Crystal; Symmetry; System; Theory; Remark; Distance from the Sr atom to its nearest neighbour, F (charge +2) [Å]; Displacement of the Sr atom from the lattice site (charge +2) [Å]; Distance from the Sr atom to its nearest neighbour, F (charge 0) [Å]; Displacement of the Sr atom from the lattice site (charge 0) [Å]; Distance from the Sr atom to its nearest neighbour, F (charge -1) [Å]; Displacement of the Sr atom from the lattice site (charge -1) [Å]
alpha-AlF3; R-3c; substitutional Sr impurity at the Al site (SrAl); r²SCAN; this charge state isn't settled; 2.19; 0.92; 2.23; 0.23; 2.24; 0.03